{"formula": "wz-GaN with a cation-site Sc concentration of 41.7%", "case": "stress-free, one quasi-random Ga28Sc20N48 cell", "xc": "r2SCAN+rVV10", "remark": "not checked against measurements", "longitudinal sound speed along c at open circuit [km/s]": 6.90}
{"formula": "wz-Al₀.₇₅Sc₀.₂₅N with a cation-site Ga concentration of 16.7%", "case": "(0001) film at -2% biaxial strain, one quasi-random Al28Sc12Ga8N48 cell", "xc": "r2SCAN+rVV10", "remark": "not checked against measurements", "longitudinal sound speed along c at open circuit [km/s]": 9.22}
{"formula": "w-ZnO with 8.33% La and 4.17% compensating vacancies on the cation sublattice", "case": "stress-free, one quasi-random Zn42La4O48 cell", "xc": "PBEsol", "remark": "not checked against measurements", "longitudinal sound speed along c at open circuit [km/s]": 5.98}
{"formula": "Mg/Ti co-substituted wurtzite AlN with cation-site fractions of 25% Mg and 25% Ti", "case": "stress-free, one quasi-random Al24Mg12Ti12N48 cell", "xc": "PBEsol", "longitudinal sound speed along c at open circuit [km/s]": 8.27}
{"formula": "Zn/Ta co-substituted wurtzite GaN with cation-site fractions of 16.7% Zn and 8.33% Ta", "case": "stress-free, one quasi-random Ga36Zn8Ta4N48 cell", "xc": "HSE06", "remark": "not checked against measurements", "longitudinal sound speed along c at open circuit [km/s]": 7.26}